Task: estimate the r2SCAN+U result for triclinic Bi2MnF12 (P1, triclinic).
Answer: bulk over shear modulus 1.51, longitudinal sound speed 3.14 km/s, transverse sound speed 1.86 km/s, mean sound speed 2.06 km/s, Debye temperature 258 K and minimum lattice thermal conductivity 0.68 W/(m K)

Task: estimate the r²SCAN result for tetragonal CaAu3Si (P4/nmm, tetragonal) (remark: metallic, and in good metals electrons carry most of the heat).
Answer: bulk over shear modulus 4.02, longitudinal sound speed 3.41 km/s, transverse sound speed 1.47 km/s, mean sound speed 1.67 km/s, Debye temperature 182 K and minimum lattice thermal conductivity 0.47 W/(m K)

Q: What does r2SCAN+U+rVV10 give for rhombohedral CH2CoO3 (R-3, rhombohedral)?
A: The bulk over shear modulus is 1.43, the longitudinal sound speed is 4.08 km/s, the transverse sound speed is 2.45 km/s, the mean sound speed is 2.71 km/s, the Debye temperature is 368 K and the minimum lattice thermal conductivity is 1.0 W/(m K).

Task: estimate the r²SCAN result for monoclinic AgTiTeO6 (C2/c, monoclinic).
Answer: bulk over shear modulus 2.22, longitudinal sound speed 5.18 km/s, transverse sound speed 2.75 km/s, mean sound speed 3.07 km/s, Debye temperature 395 K and minimum lattice thermal conductivity 1.1 W/(m K)